zinc-blende GaAs (F-43m), interstitial Fe, charge +1, spin 3/2, about C3v symmetry, nucleus: As with 4 Ga at 2.47 to 2.53 Å and 1 Fe at 2.78 Å, 2.78 Å from the atom with the most spin, mean of 3 alike | r²SCAN on HSE06 geometries (remark: the isotropic part lacks core polarization; in a test radical the isotropic part was over 25% off the all-electron value) | Fermi contact hyperfine constant of ⁷⁵As 32.3 MHz | ⁷⁵As anisotropic HFCC (A∥ − A$_{iso}$)/2 1.87 MHz